SrFeCoSi2(1 0 0) surface [I-4m2], 5.9 Å film | PET-OMat-S (machine-learned potential) | surface energy 1.5 J/m2
Sr4Bi2Sb [I-42d], Sr_i^0 defect, 28-atom cell | LDA | density of states within about 0.4 eV of the Fermi level 0.547 states/eV per atom